ordered Sc₀.₅Al₀.₅N (P4/mmm, #123) / GGA-PBEsol / computed E_gap 0.6 eV